unpassivated germanium (100) in the p(2×2) tilted-dimer structure, surface Ge atom (bonded to 3 Ge, and to S of the adsorbate; 0.6 Å below the adsorbate-free surface's top heavy atom) beside intact adsorbed BuSH, adsorbed at an areal density of 0.78/nm² by r2SCAN on r2SCAN+rVV10 geometries -> Bader atomic charge q(Ge) in the electronic ground state 0.14 e, Bader charge on Ge in the core-hole state, including the charge of the hole -0.09 e